First-principles data

## AlN (aluminum nitride), diffusion of Al-site In via Al vacancies, path: the lowest for long-range travel within one plane, charge -3
HSE06 results
remark: not checked against measurements
E_m: 2.40 eV

## TaN (space group P-6m2), Al migration by the interstitial mechanism
PBEsol on r2SCAN geometries results
remark: not checked against measurements
barrier to migration parallel to the (001) plane: 2.71 eV
upper bound on the 3D migration barrier: 4.27 eV
solution energy at the highest saddle point, relative to bulk Al: 12.16 eV